DFT results

At the HSE06 hybrid DFT level, an O vacancy near the interface of SiO2 on Si0.75Ge0.25(001) at the in-plane lattice constant of Si (2.0 Å into the amorphous SiO2 from interface 1, total charge 0, reaction: Si-Si + NH3 → Si-NH2 + H-Si) (remark: one path at one site in one model; an end point may not be fully relaxed; the path dips below its end; not checked against measurements) shows a reaction energy of -0.12 eV. At the transition-state theory on r2SCAN+rVV10 level, the reaction NMe2* → NMe* + CH3* (ligand's decomposition on a metal; following HNMe2 → NMe2* + H) on adsorbate-free Cu(111) (lateral cell area of 0.88 nm²) (remark: not checked against measurements) shows a log10 of the rate constant in s⁻¹ at 100 °C of -9.8, a log10 of the rate constant in s⁻¹ at 200 °C of -4.9, a log10 of the rate constant in s⁻¹ at 300 °C of -1.7 and a log10 of the rate constant in s⁻¹ at 400 °C of 0.5. According to HSE06 hybrid DFT, the In(Ga)-Mn(Ga) associate in wurtzite GaN (space group P63mc) (charge -1, spin 5/2, about Cs symmetry, nucleus: In with 4 N at 2.08 to 2.11 Å, part of the defect, 3.21 Å from the atom with the most spin) has a NQCC of ¹¹⁵In of -76.4 MHz, a η of 0.25, a site spin magnetisation (Voronoi-cell integration) of 0.006 electrons, an atomic s spin population ρs (PAW sphere) of 0.001 electrons, a p contribution to the site's PAW-sphere spin magnetisation of 0.001 electrons and an atomic d spin population ρd (PAW sphere) of 0.003 electrons. At the HSE06 on r2SCAN geometries level, Na_i in amorphous GeS2 (defect charge +1, ensemble average over cells) (remark: not checked against measurements; a learned potential made the glass; the guest binds to a flaw of the glass in some cells) shows a migration energy barrier to a distance of 10 Å, referenced to the lowest site of 0.38 eV.